compound & symmetry & theory & electronic DOS in a window of about ±0.2 eV centered on the Fermi energy [states/eV per atom] \\
\hline
InTiO₃ & R3c, #161 & WC & 0.545 \\